DFT (PBE) predicts that the (11-20) surface of BaMgC2O6 (space group R-3m) (5.1 Å film) has an E_surf of 0.69 J m⁻². vdW-DF2 gives the (10-10) surface of Pt2Si (space group P-62m) (11.2 Å film) (remark: doubtful: it includes the strain energy of another functional's geometry) an E_surf of 0.92 J m⁻². DFT (PBEsol) predicts that the In2AlP3 (0 1 0) surface (space group Cc, monoclinic) (18.2 Å film) has an E_surf of 0.83 J m⁻². DFT (PBEsol) predicts that the Ta2Nb3WC6 (1 0 0) surface (space group C2/m, monoclinic) (9.4 Å film) has an E_surf of 3.35 J m⁻². DFT (PBEsol) predicts that the B3N2P (11-20) surface (space group P3m1, trigonal) (5.5 Å film) has an E_surf of 0.12 J m⁻². DFT (PBE) predicts that the (110) surface of AgCuZn2 (space group P4/mmm) (4.3 Å film) has an E_surf of 0.90 J m⁻². DFT (PBEsol) predicts that the ScInO3 (11-20) surface (space group R3c, rhombohedral) (8.1 Å film) has an E_surf of 1.41 J m⁻². revPBE predicts that the (010) surface of AuAg (space group Pmmn) (10.1 Å film) (remark: doubtful: it includes the strain energy of another functional's geometry) has an E_surf of 0.62 J m⁻².